Calculated properties

NbS2Cl2 (Cc); r²SCAN+rVV10; formation energy: -1.27 eV/atom